{"compound": "reduced-density amorphous InGaZnO4 (ρ = 5.24 g cm⁻³)", "system": "O vacancy holding one H (charge 0; as H on metal; the missing O was bonded to 2 Ga and 1 Zn; nearest metals Ga at 1.8 Å, Ga at 1.8 Å, In at 3.0 Å, Zn at 3.1 Å and Zn at 4.0 Å)", "method": "HSE06 on r2SCAN geometries", "remark": "not checked against measurements; a learned potential made the glass; this form is never the stable one in HSE06", "standard deviation of the full EPR spectrum due to In, Ga and H hyperfine splittings [mT]": 754.6, "second-moment width √M2 of the full In, Ga and H ESR hyperfine envelope omitting the nucleus with the largest share of M2 [mT]": 7.2, "spin participation ratio (as a fraction of a cell of about 170 atoms)": 0.017}
{"compound": "amorphous In-Ga-Zn oxide (In:Ga:Zn = 1:3:6)", "system": "O vacancy with one H 2.4 Å away (charge 0; as H on metal; the missing O was bonded to 1 Ga and 2 Zn; the metals nearest to the vacant site are Zn at 1.6 Å, Ga at 1.8 Å, Ga at 2.7 Å, Zn at 2.9 Å and Zn at 3.4 Å)", "method": "LAK on r2SCAN geometries", "remark": "not checked against measurements; a learned potential made the glass; this form is never the stable one in HSE06", "standard deviation of the full EPR spectrum due to In, Ga and H hyperfine splittings [mT]": 42.1, "second-moment width √M2 of the full In, Ga and H ESR hyperfine envelope omitting the nucleus with the largest share of M2 [mT]": 8.2, "spin participation ratio (as a fraction of a cell of about 150 atoms)": 0.059}
{"compound": "amorphous GaZnO_x (Ga/Zn = 2/1)", "system": "O vacancy holding one H (charge 0; as H on metal; the missing O was bonded to 2 Ga and 1 Zn; nearest metals Zn at 1.7 Å, Ga at 2.1 Å, Ga at 2.5 Å, Ga at 3.0 Å and Ga at 3.2 Å)", "method": "LAK on r2SCAN geometries", "remark": "not checked against measurements; a learned potential made the glass; it may ionize in a larger cell; this form is never the stable one in HSE06", "standard deviation of the full EPR spectrum due to In, Ga and H hyperfine splittings [mT]": 123.3, "second-moment width √M2 of the full In, Ga and H ESR hyperfine envelope omitting the nucleus with the largest share of M2 [mT]": 2.6, "spin participation ratio (as a fraction of a cell of about 170 atoms)": 0.027}
{"compound": "amorphous 1:3:2 indium-gallium-zinc oxide", "system": "O vacancy holding one H (charge 0; with one electron trapped on metals)", "method": "LAK on r2SCAN geometries", "remark": "not checked against measurements; a learned potential made the glass; such forms are almost never the stable ones; some sites may ionize in a larger cell; some sites have a separate and much higher structure than the next lower charge's", "average overall EPR linewidth (standard deviation) from In, Ga and H hyperfine interactions for 23 sites [mT]": 174.6, "minimum standard deviation of the full EPR spectrum due to In, Ga and H hyperfine coupling among 23 sites [mT]": 24.6, "total In, Ga and H hyperfine broadening of the ESR signal (1σ), highest of 23 sites [mT]": 694.5, "spread in overall ESR rms width from combined In, Ga and H hfs (1σ over 23 sites) [mT]": 164.9}
{"compound": "amorphous 10:1:1 indium-gallium-zinc oxide", "system": "O vacancy holding one H (charge 0; with one electron trapped on metals)", "method": "LAK on r2SCAN geometries", "remark": "not checked against measurements; a learned potential made the glass; such forms are almost never the stable ones; most sites may ionize in a larger cell; some sites have a separate and much higher structure than the next lower charge's", "average overall EPR linewidth (standard deviation) from In, Ga and H hyperfine interactions for 6 sites [mT]": 512.6, "minimum standard deviation of the full EPR spectrum due to In, Ga and H hyperfine coupling among 6 sites [mT]": 262.3, "total In, Ga and H hyperfine broadening of the ESR signal (1σ), highest of 6 sites [mT]": 725.3, "spread in overall ESR rms width from combined In, Ga and H hfs (1σ over 6 sites) [mT]": 184.0}
{"compound": "amorphous InGaO_x (In/Ga = 1/2)", "system": "O vacancy holding one H (charge 0; as H on metal; the missing O was bonded to 1 In and 2 Ga; nearest metals Ga at 1.8 Å, In at 2.2 Å, Ga at 2.3 Å, Ga at 3.3 Å and Ga at 3.7 Å)", "method": "HSE06 on r2SCAN geometries", "remark": "not checked against measurements; a learned potential made the glass; this form is never the stable one in HSE06", "standard deviation of the full EPR spectrum due to In, Ga and H hyperfine splittings [mT]": 104.6, "second-moment width √M2 of the full In, Ga and H ESR hyperfine envelope omitting the nucleus with the largest share of M2 [mT]": 22.3, "spin participation ratio (as a fraction of a cell of about 180 atoms)": 0.026}
{"compound": "amorphous 1:1:2 indium-gallium-zinc oxide", "system": "O vacancy holding one H (charge 0; as H on metal; the missing O was bonded to 2 Ga and 1 Zn; nearest metals Ga at 1.5 Å, Zn at 2.0 Å, In at 3.0 Å, Zn at 3.2 Å and Zn at 3.3 Å)", "method": "r²SCAN", "remark": "not checked against measurements; a learned potential made the glass; this form is never the stable one in HSE06", "standard deviation of the full EPR spectrum due to In, Ga and H hyperfine splittings [mT]": 132.3, "second-moment width √M2 of the full In, Ga and H ESR hyperfine envelope omitting the nucleus with the largest share of M2 [mT]": 12.1, "spin participation ratio (as a fraction of a cell of about 160 atoms)": 0.028}